Task: estimate the GGA-PBE result for MoW2(010) surface (Cmmm) (9.5 Å thick).
Answer: surface energy 3.63 J/m2

Task: estimate the GGA-PBE result for ζ-Fe2N(001) surface (7.1 Å thick).
Answer: surface energy 1.58 J/m2

Q: What does GGA-PBE give for δ-WN(11-20) surface (P-6m2) (5.7 Å thick)?
A: The surface energy is 1.64 J/m2.

Task: estimate the MACE-MPA-0+D3(BJ) (machine-learned potential) result for the (110) surface of zinc-blende ZnS (F-43m) (5.8 Å film).
Answer: surface energy 0.74 J/m2

Q: What does r²SCAN give for PtPd(100) surface (P4/nmm) (4.1 Å thick) (remark: doubtful: it includes the strain energy of another functional's geometry)?
A: The surface energy is 1.99 J/m2.

Q: What does PET-OMat-S (machine-learned potential) give for ordered MnGa0.5Al0.5(110) surface (Pmmm) (6.5 Å thick)?
A: The surface energy is 1.41 J/m2.

Q: What does GGA-PBEsol give for PtIrSi2(010) surface (P21/m) (7.1 Å thick)?
A: The surface energy is 2.17 J/m2.

Q: What does MEAM (force field) give for Fe6Mn(001) surface (C2/m) (5.6 Å thick)?
A: The surface energy is 2.30 J/m2.

Q: What does GGA-PBE give for NiCoSbI(11-20) surface (P3m1) (3.9 Å thick) (remark: doubtful: it includes the strain energy of another functional's geometry)?
A: The surface energy is 0.25 J/m2.

Q: What does LDA give for the (110) surface plane of rutile (TiO2) (9.7 Å thick)?
A: The surface energy is 1.12 J/m2.
Measurements on TiO2 (rutile, P42/mnm) find a mean surface energy of 2.2 J/m² (surface enthalpy).

Q: What does rigid-ion Morse (force field) give for ordered Ge0.5Si0.5O2(001) surface (P21/c) (9.4 Å thick)?
A: The surface energy is 2.06 J/m2.

Task: estimate the PET-MAD-S 1.6+D3(BJ) (machine-learned potential) result for ordered AlP0.5Sb0.5(11-20) surface (R3m) (10.3 Å thick).
Answer: surface energy 0.77 J/m2

Task: estimate the PET-OMAD-S (machine-learned potential) result for ordered Cd0.75Zn0.25S0.5Se0.5(010) surface (Cm) (10.3 Å thick).
Answer: surface energy 0.34 J/m2

Q: What does PET-OMAD-S (machine-learned potential) give for ordered In0.5Ga0.5P(100) surface (Pmn21) (4.0 Å thick)?
A: The surface energy is 0.60 J/m2.

Q: What does GGA-PBEsol give for ordered Si0.5Sn0.25Ge0.25(110) surface (P4/mmm) (10.9 Å thick) (remark: doubtful: it includes the strain energy of another functional's geometry)?
A: The surface energy is 0.49 J/m2.

Q: What does MACE-MPA-0 (machine-learned potential) give for WHf(100) surface (Cmmm) (8.3 Å thick)?
A: The surface energy is 2.10 J/m2.

Task: estimate the r²SCAN result for ordered YGa0.5Al0.5N2(010) surface (Cm) (5.2 Å thick) (remark: doubtful: it includes the strain energy of another functional's geometry).
Answer: surface energy 1.08 J/m2

Task: estimate the GGA-PBE result for the (010) surface of Ni2GeSi (P21/m) (5.1 Å film) (remark: doubtful: it includes the strain energy of another functional's geometry).
Answer: surface energy 1.58 J/m2

Task: estimate the GGA-PBEsol result for AlCoW(0001) surface (P3112) (4.3 Å thick).
Answer: surface energy 2.19 J/m2

Task: estimate the PET-OMat-S (machine-learned potential) result for ordered Zr0.5Ti0.5Si(010) surface (Pmc21) (5.1 Å thick).
Answer: surface energy 2.13 J/m2

Q: What does MACE-MPA-0 (machine-learned potential) give for wurtzite ZnSe(10-10) surface (13.8 Å thick)?
A: The surface energy is 0.28 J/m2.
Experiment gives ZnSe (F-43m) a surface energy of 0.6 J/m² ((110) face, fracture energy, fracture experiments).

Task: estimate the GGA-PBEsol result for InF3(11-20) surface (R-3c) (10.8 Å thick).
Answer: surface energy 0.70 J/m2

Task: estimate the PBEsol+D3(BJ) result for PbAu2Ca2(100) surface (P4/mbm) (4.0 Å thick) (remark: doubtful: it includes the strain energy of another functional's geometry).
Answer: surface energy 1.32 J/m2

Task: estimate the WC result for face-centered cubic Pb(001) surface (14.8 Å thick) (remark: doubtful: it includes the strain energy of another functional's geometry).
Answer: surface energy 0.40 J/m2
Experimentally, Pb (Fm-3m) has a mean surface energy of 0.56 J/m² (generally measured just below the melting point).